| crystal | system | method | remark | Φ_(surface+adsorbate) [eV] |
|---|---|---|---|---|
| clean (100) surface of TiN | adsorbed product of the step TiCl3* → TiCl2* + Cl* (earlier: TiCl4 dissociates at its bond to Cl), surface concentration Γ = 0.86 nm⁻² | r2SCAN on r2SCAN+rVV10 geometries | the product may have lower forms | 4.59 |
| bare NiSi(010), in the setting Pnma, whose b is the shortest axis | intact adsorbed Hf(NEtMe)4, coverage 0.44 per nm² | r2SCAN on r2SCAN+rVV10 geometries | the thin slab distorts; the surface is metastable, as it has a lower form | 3.39 |